Computed values

Q: What does hybrid DFT (HSE06) give for CoNi2Ga (P4/mmm)?
A: The theoretical VBM–CBM gap is 0.00 eV.

Task: estimate the GW (G₀W₀@r2SCAN) result for 6H-SiC (P6_3mc, No. 186).
Answer: theoretical VBM–CBM gap 3.09 eV
Measurements on it find a band gap of 3.05 eV (6H, 298 K).

Task: estimate the DFT-PBEsol result for tetragonal lithium magnesium zinc arsenide (Li2MgZnAs2) (P-4m2, No. 115).
Answer: theoretical VBM–CBM gap 1.01 eV

Q: What does rev-vdW-DF2 give for tetragonal gold magnesium aluminum telluride (AuMg2AlTe4) (I-42m, No. 121) (at 1.5 GPa)?
A: The theoretical VBM–CBM gap is 1.25 eV.